In₃Ga₂Al₂Sb₇ [Cm], V_In (q = 0) (site 2 of 3), supercell size: 42 atoms by HISS (remark: doubtful) -> total spin magnetic moment of the cell 0.001 μ_B, largest single-site spin moment (m_max) 0.257 μ_B
cinnabar-type CdTe [P3121], Mn substituting for Cd, 1 in 12 by r2SCAN+rVV10 -> total spin magnetic moment of the cell 5 μ_B, largest single-site spin moment (m_max) 4.529 μ_B
Hg5SSeTe3 [Cm], Cl substituting for Te (site 3 of 3), 1 in 9 by r²SCAN (remark: doubtful: the moment doesn't fit the electron count, so bands are partly filled on this k-mesh) -> total spin magnetic moment of the cell 0.556 μ_B, largest single-site spin moment (m_max) 0.049 μ_B
strontium tungstate [C2/c], vanadium-for-Sr substitution, 1 in every 4 substituted by r2SCAN+rVV10 -> total spin magnetic moment of the cell 3 μ_B, largest single-site spin moment (m_max) 2.363 μ_B
Ca7CuPt2O12 [C2], Bi substituting for Pt, 1 in 4 by r2SCAN+D3(BJ)-ATM -> total spin magnetic moment of the cell 1 μ_B, largest single-site spin moment (m_max) 0.622 μ_B
MgMn₂P₂O₈F₂ [P1], V_F (q = 0) (next to 1 Mg and 1 Mn), supercell size: 30 atoms by r²SCAN -> total spin magnetic moment of the cell 17 μ_B, largest single-site spin moment (m_max) 4.112 μ_B
Bi₃InO₆ [R3̄], As_O (4-fold site), 1 in every 24 substituted by r²SCAN -> total spin magnetic moment of the cell 1 μ_B, largest single-site spin moment (m_max) 0.370 μ_B
FeSeS [P2₁/c], P_S, 1 in every 8 substituted by WC -> total spin magnetic moment of the cell 1 μ_B, largest single-site spin moment (m_max) 0.544 μ_B
NaLa₂FeO₆ [R3̄], Fe_La (q = 0), supercell size: 30 atoms by PBEsol -> total spin magnetic moment of the cell 14 μ_B, largest single-site spin moment (m_max) 3.760 μ_B
Na2MnSnSe4 [I-4], Cr substituting for Mn, 1 in 4 by PBEsol -> total spin magnetic moment of the cell 1 μ_B, largest single-site spin moment (m_max) 4.148 μ_B
Ga₅Al₂P₇ [Cm], Ga_P (q = 0) (site 4 of 7), supercell size: 42 atoms by LDA (remark: doubtful: the moment doesn't fit the electron count, so bands are partly filled on this k-mesh) -> total spin magnetic moment of the cell 0.928 μ_B, largest single-site spin moment (m_max) 0.107 μ_B
GdCu₄In [F4̄3m], Hf_Gd, 1 in every 4 substituted by HSE12s (remark: doubtful) -> total spin magnetic moment of the cell 21.25 μ_B, largest single-site spin moment (m_max) 6.952 μ_B
In2Ge2O7 [Fd-3m], P substituting for O (2-fold site), 1 in 28 by optB88-vdW (remark: doubtful) -> total spin magnetic moment of the cell 0.111 μ_B, largest single-site spin moment (m_max) 0.028 μ_B
Ba3SiO5 [I4/mcm], Cs substituting for Ba (8-fold site), 1 in 12 by BEEF-vdW (remark: doubtful: the moment doesn't fit the electron count, so bands are partly filled on this k-mesh) -> total spin magnetic moment of the cell 0.738 μ_B, largest single-site spin moment (m_max) 0.278 μ_B
Cd₂Zn₄S₃Te₃ [P3m1], In_Cd (next to 3 S and 1 Te), 1 in every 8 substituted by optPBE-vdW (remark: doubtful: the moment doesn't fit the electron count, so bands are partly filled on this k-mesh) -> total spin magnetic moment of the cell 0.768 μ_B, largest single-site spin moment (m_max) 0.138 μ_B
La₂WO₆ [P2₁/c], N_O (site 2 of 3), 1 in every 24 substituted by r2SCAN+D3(BJ) -> total spin magnetic moment of the cell 1 μ_B, largest single-site spin moment (m_max) 0.701 μ_B
ZrSSe [P3m1], Cl_Se (site 5 of 5), 1 in every 15 substituted by LDA (remark: doubtful) -> total spin magnetic moment of the cell 0.000 μ_B, largest single-site spin moment (m_max) 0.000 μ_B
Na₆Np₂O₇N [Cm], middle pair by PBEsol -> total spin magnetic moment of the cell 6 μ_B, largest single-site spin moment (m_max) 1.591 μ_B
Cs₂KCrBr₆ [Fm3̄m], V_Br (q = 0), supercell size: 30 atoms by r²SCAN -> total spin magnetic moment of the cell 10 μ_B, largest single-site spin moment (m_max) 3.632 μ_B
monoclinic aluminum niobate, Se_Al, 1 in every 6 substituted by r²SCAN -> total spin magnetic moment of the cell 1 μ_B, largest single-site spin moment (m_max) 0.349 μ_B
ordered Sr₀.₅Ca₀.₅O [P4/mmm], Caᵢ (q = 0), supercell size: 32 atoms by r²SCAN (remark: doubtful) -> total spin magnetic moment of the cell 0.283 μ_B, largest single-site spin moment (m_max) 0.067 μ_B
Cu7IrAl8O16 [P2/m], far pair by BEEF-vdW (remark: doubtful: the moment doesn't fit the electron count, so bands are partly filled on this k-mesh) -> total spin magnetic moment of the cell 3.109 μ_B, largest single-site spin moment (m_max) 0.901 μ_B
tetragonal strontium titanate [I4/mcm], Bi_Sr, 1 in every 8 substituted by HSE06 (remark: doubtful) -> total spin magnetic moment of the cell 0.500 μ_B, largest single-site spin moment (m_max) 0.068 μ_B
monoclinic CaGe₂O₅, Na_Ca, 1 in every 4 substituted by PBEsol -> total spin magnetic moment of the cell 1 μ_B, largest single-site spin moment (m_max) 0.228 μ_B
potassium hexahydridosilicate [Fm3̄m], Fᵢ (q = 0), supercell size: 36 atoms by PBEsol -> total spin magnetic moment of the cell 0.926 μ_B, largest single-site spin moment (m_max) 0.100 μ_B
ordered Cs₀.₅Rb₀.₅S [Imm2], V_Rb (q = 0), supercell size: 32 atoms by PBEsol (remark: doubtful: the moment doesn't fit the electron count, so bands are partly filled on this k-mesh) -> total spin magnetic moment of the cell 0.574 μ_B, largest single-site spin moment (m_max) 0.046 μ_B
BaAlBO₃F₂ [P6₃/m], V_F (q = 0), supercell size: 48 atoms by PBEsol -> total spin magnetic moment of the cell 1 μ_B, largest single-site spin moment (m_max) 0.043 μ_B
CsRbC2 [Pnma], neutral Cs vacancy, 32-atom cell by r2SCAN+D3(BJ)-ATM -> total spin magnetic moment of the cell 1 μ_B, largest single-site spin moment (m_max) 0.039 μ_B
ordered Sn₀.₅Ge₂Si₀.₅N₄ [I4̄], V_N (q = 0) (next to 2 Ge and 1 Si), supercell size: 28 atoms by r2SCAN+D3(BJ)-ATM -> total spin magnetic moment of the cell 1 μ_B, largest single-site spin moment (m_max) 0.108 μ_B
Ga2Te3 [I41md], Ti substituting for Ga, 1 in 12 by r2SCAN+D3(BJ)-ATM -> total spin magnetic moment of the cell 1 μ_B, largest single-site spin moment (m_max) 0.937 μ_B
stannite Cu₂ZnSiTe₄ [I4̄2m], vanadium-for-Si substitution, 1 in every 4 substituted by r²SCAN (remark: doubtful: the moment doesn't fit the electron count, so bands are partly filled on this k-mesh) -> total spin magnetic moment of the cell 1.755 μ_B, largest single-site spin moment (m_max) 2.030 μ_B
CaFeSbO5 [C2/c], Mn substituting for Fe, 1 in 4 by PBEsol -> total spin magnetic moment of the cell 1 μ_B, largest single-site spin moment (m_max) 3.631 μ_B